First-principles data

We ran r²SCAN on ZnAuAg3 (Cm) and found that its mean interatomic distance between gold and its 12 nearest neighbouring atoms is 2.870 angstrom and its mean interatomic distance between zinc and its 12 nearest neighbouring atoms is 2.862 angstrom.
We ran r²SCAN on Au9Ti (C2/m, monoclinic) and found that its mean interatomic distance between gold and its 12 nearest neighbouring atoms is 2.911 angstrom.
When Au4Cu5Ti (C2/m, monoclinic) is calculated with r²SCAN, the mean interatomic distance between gold and its 12 nearest neighbouring atoms is 2.740 angstrom and the mean interatomic distance between copper and its 12 nearest neighbouring atoms is 2.733 angstrom.
When AuAgPt2W2 (Imma, orthorhombic) is calculated with r²SCAN, the mean interatomic distance between gold and its 12 nearest neighbouring atoms is 2.888 angstrom.
When Pt4ZnAu3 (Fmm2) is calculated with r²SCAN, the mean interatomic distance between gold and its 12 nearest neighbouring atoms is 2.835 angstrom.
We ran PBEsol on Ni5Cu2Au2 (Immm) and found that its mean interatomic distance between gold and its 12 nearest neighbouring atoms is 2.612 angstrom.
We ran r²SCAN on Au2Cu7Ti (C2/m, monoclinic) and found that its mean interatomic distance between gold and its 12 nearest neighbouring atoms is 2.665 angstrom and its mean interatomic distance between copper and its 12 nearest neighbouring atoms is 2.654 angstrom.
When PtPd4Ag2Au2 (Immm) is calculated with r²SCAN, the mean interatomic distance between gold and its 12 nearest neighbouring atoms is 2.838 angstrom.
When TiPtAu7 (Imm2) is calculated with r²SCAN, the mean interatomic distance between gold and its 12 nearest neighbouring atoms is 2.908 angstrom.
We ran r²SCAN on Cu3Au5In (Imm2) and found that its mean interatomic distance between gold and its 12 nearest neighbouring atoms is 2.854 angstrom.
We ran PBEsol on Zn3Au4Pd2Mg3 (Imm2, orthorhombic) and found that its mean interatomic distance between gold and its 12 nearest neighbouring atoms is 2.870 angstrom.
When Ag3AuCu (C2/c, monoclinic) is calculated with r²SCAN, the mean interatomic distance between gold and its 12 nearest neighbouring atoms is 2.844 angstrom and the mean interatomic distance between copper and its 12 nearest neighbouring atoms is 2.838 angstrom.